{"compound": "GaFe2", "space_group": "P-62m, No. 189", "method": "DFT-r2SCAN", "volume dependence of the magnetic moment, ∂ln m/∂ln V": 0.50, "bulk modulus −V(∂P/∂V) [GPa]": 156}
{"compound": "Mn2IrPt9", "space_group": "P4/mmm", "method": "DFT-r2SCAN", "volume dependence of the magnetic moment, ∂ln m/∂ln V": 0.52, "bulk modulus −V(∂P/∂V) [GPa]": 244}
{"compound": "Rh2Co", "space_group": "Cm, No. 8", "method": "DFT-r2SCAN", "volume dependence of the magnetic moment, ∂ln m/∂ln V": 1.45, "bulk modulus −V(∂P/∂V) [GPa]": 241}
{"compound": "SnFe5", "space_group": "C2/m, No. 12", "method": "DFT-r2SCAN", "volume dependence of the magnetic moment, ∂ln m/∂ln V": 0.58, "bulk modulus −V(∂P/∂V) [GPa]": 154}
{"compound": "CoNdC2", "space_group": "Cc, No. 9", "method": "DFT-r2SCAN", "remark": "4f moments left out", "volume dependence of the magnetic moment, ∂ln m/∂ln V": 4.97, "bulk modulus −V(∂P/∂V) [GPa]": 168}
{"compound": "La8Sb3As3", "space_group": "C2, No. 5", "method": "r2SCAN+rVV10", "volume dependence of the magnetic moment, ∂ln m/∂ln V": 13.0, "bulk modulus −V(∂P/∂V) [GPa]": 58.9}
{"compound": "Pd3ZrHf2", "space_group": "P4/mmm, No. 123", "method": "DFT-r2SCAN", "volume dependence of the magnetic moment, ∂ln m/∂ln V": 8.82, "bulk modulus −V(∂P/∂V) [GPa]": 139}
{"compound": "ScZrFe4", "space_group": "F-43m", "method": "DFT-r2SCAN", "volume dependence of the magnetic moment, ∂ln m/∂ln V": 1.02, "bulk modulus −V(∂P/∂V) [GPa]": 133}